First-principles data

compound; case; functional; remark; result
a-InGaZnO4 functionalized with OH at 6.9 groups/nm²; "surface Ga atom (bonded to 5 O; 4.4 Å below the adsorbate-free surface's top heavy atom) beside intact adsorbed Pt(MeCp)Me3, coverage 0.86 per nm²"; PBEsol ΔSCF on r2SCAN+rVV10 geometries; "its lab check passed, but had no case like this; one small patch, and a learned potential made the glass; the surface is metastable, as it has a lower form; partly dissociated, with a bond stretched by over 18%; its calibration, in a metal, may not carry over; a bond of the surface opens"; EB(Ga 2p3/2) (adsorbate-free surface E_vac = 0, calibrated to one experimental line) 1121.78 eV
clean (010) face of orthorhombic NiSi (Pnma, shortest axis b); Ga atom (bonded to 3 Cl, and to Si of the surface) of intact adsorbed GaCl3, coverage 0.89 per nm²; RPBE ΔSCF on r2SCAN+rVV10 geometries; "its lab check passed, but had no case like this; the thin slab distorts; the surface is metastable, as it has a lower form; partly dissociated, with a bond stretched by over 18%; its calibration, in a metal, may not carry over; at best metastable, as a reacted form is lower"; Ga 2p3/2 core-level binding energy relative to EF (calibrated against one experimental peak) 1117.36 eV
bare β-Ga2O3(010); "surface Ga atom (bonded to H and 3 O; 0.1 Å above the adsorbate-free surface's top heavy atom) beside reacted GeH4 (split into GeH3 (on O) and H (on Ga)), coverage 0.73 per nm²"; PBEsol ΔSCF on r2SCAN+rVV10 geometries; "its lab check passed, but had no case like this; the surface is metastable, as it has a lower form; its calibration, in a metal, may not carry over; other products may be lower"; EB(Ga 2p3/2) (adsorbate-free surface E_vac = 0, calibrated to one experimental line) 1122.89 eV
bare (110) face of GaAs; "surface Ga atom (bonded to 3 As, and to N of the adsorbate; 0.4 Å below the adsorbate-free surface's top heavy atom) beside intact adsorbed NH3, coverage 0.74 per nm²"; r2SCAN ΔSCF on r2SCAN+rVV10 geometries; "its lab check passed, but had no case like this; its calibration, in a metal, may not carry over"; EB(Ga 2p3/2) (adsorbate-free surface E_vac = 0, calibrated to one experimental line) 1121.90 eV